Within r2SCAN+U, the (203) face of CuCoO2 [P42/mmc, tetragonal] is found to have an E_surf of 1.1 J m-2.

YIr2O6 [P-31m] was studied in HSE06, where its formation enthalpy equals -1.5 eV per atom.

Within r²SCAN, TiWB2 [Amm2, orthorhombic] is found to have a B_0 of 295 GPa.

NaTaSe2 [P63/mmc, hexagonal] was studied in r²SCAN, where its density ρ equals 7.45 g/cm³, its energy relative to competing phases equals 15 meV per atom and its cohesive energy per atom equals 4.60 eV per atom.

CaFe3Ni2 [P6/mmm, hexagonal] was studied in r²SCAN, where its B_0 equals 110 GPa.

Ca8Sb2Te5 [Cmcm, orthorhombic] was studied in r2SCAN+rVV10, where its volume equals 33 Å³ per atom.

Sr3CuSbTe2 [P63/mmc] was studied in r2SCAN+rVV10, where its B_0 equals 44 GPa.

The (01-12) face of CdSnTe2 [R3m, rhombohedral] was studied in r2SCAN+rVV10, where its E_surf equals 0.3 J m-2.

The (121) face of LiCuAl [Imma, orthorhombic] was studied in r²SCAN, where its vacuum work function equals 4.0 eV.

Within HSE06, Tl3Y5O12 [P63mc, hexagonal] is found to have a formation enthalpy of -2.5 eV per atom.

The (11-20) face of BN [R3m, rhombohedral] was studied in r²SCAN, where its E_surf equals 2.5 J m-2.

Within r2SCAN+rVV10, the (10-13) face of ordered In0.5Al1.5Te3 [P32, trigonal] (remark: perhaps lowered by a distortion) is found to have an E_surf of 0.6 J m-2.